Computed values

Task: estimate the HISS result for the (110) surface of thortveitite-type Ca2As2O7 [C2/m] (5.5 Å film) (remark: doubtful: the cells may differ in a second way, such as a distortion that only some of them made, so their differences needn't come from the stated change).
Answer: electron affinity χ 2.2 eV

Q: What does LDA give for the (1 0 0) facet of orthorhombic Ba2 F6 Pb1 [#71] (8.6 Å thick film)?
A: The calculated band-gap energy is 5.2 eV.

Task: estimate the r²SCAN result for a Mn-for-Al substitution (Mn_Al) in D03 triiron aluminide (1 out of 8).
Answer: electronic density of states near the Fermi level (within about 0.4 eV) 0.677 states/eV per atom, spin polarisation near the Fermi level -47.91 %, M_tot per cell 63.5 Bohr magnetons and maximum atom-resolved spin moment 3.006 Bohr magnetons

Q: What does HSEsol give for a Cd-for-Al substitution (Cd_Al) (next to 6 Al and 6 V) in tetragonal Al3 V2 [#83] (1 out of 18)?
A: The electronic density of states near the Fermi level (within about 0.4 eV) is 0.419 states/eV per atom.

Q: What does GGA-PBEsol give for a Ga-for-Ni substitution (Ga_Ni) (next to 4 Fe, 2 Ni and 6 Pt) in orthorhombic Co2 Fe3 Ni4 Pt3 [#25] (1 out of 16)?
A: The ΔE_sub is -0.6 eV.

Task: estimate the r²SCAN result for an Y-for-Zr substitution (Y_Zr) in c-zirconium(IV) nitride (1 out of 12).
Answer: ΔE_sub 1.5 eV

Q: What does r2SCAN+SOC give for the (1 0 0) facet of tetragonal Ir1 Mn1 P2 Sr1 [#119] (3.9 Å thick film) (remark: doubtful: it includes the strain energy of another functional's geometry)?
A: The surface energy per unit area is 0.9 J/m2.

Task: estimate the r²SCAN result for a S-for-As substitution (S_As) in orthorhombic As1 Cu1 Zn1 [#36] (1 out of 8).
Answer: cell parameter a 4.126 Å, unit-cell edge length b 7.138 Å, c-axis length 7.157 Å, avg. dopant–NN distance (7 neighbors) 2.597 Å and ΔV_atom/V_atom -0.956 %

Task: estimate the r²SCAN result for monoclinic Cd2 Mg2 S1 Te3 [#8].
Answer: atomic volume 32 Å³/atom

Task: estimate the SOGGA result for SrPt3Si2 [P6/mmm].
Answer: electronic density of states near the Fermi level (within about 0.4 eV) 0.502 states/eV per atom

Task: estimate the r2SCAN+D3(BJ) result for the (1 0 0) facet of melilite-type Be2Y2SiO7 (10.9 Å thick film).
Answer: electron affinity χ 1.2 eV

Q: What does r2SCAN+D3(BJ)-ATM give for the (1 1 0) facet of tetragonal N2 Na1 Ta1 [#122] (11.3 Å thick film)?
A: The calculated band-gap energy is 1.3 eV.

Task: estimate the PBEsol+DMFT result for L12 CrCo3.
Answer: long-time d-shell moment in the paramagnet (maximum over sites) 0.815 Bohr magnetons, maximum instantaneous local moment of a d shell 2.257 Bohr magnetons and QP mass enhancement 1.749

Q: What does r2SCAN+D3(BJ)-ATM give for the (11-20) facet of rhombohedral cadmium metastannate [#161] (5.5 Å thick film) (remark: doubtful: it includes the strain energy of another functional's geometry)?
A: The surface energy per unit area is 1.3 J/m2.

Task: estimate the GGA-PBEsol result for an As-for-Se substitution (As_Se) (site 2 of 3) in triclinic Ge1 Se3 Tl2 [#2] (1 out of 18).
Answer: ΔE_sub 1.6 eV

Task: estimate the r2SCAN+SOC result for the (1 0 0) facet of tetragonal Nb1 Sb1 Si1 [#129] (9.1 Å thick film).
Answer: vacuum work function 4.4 eV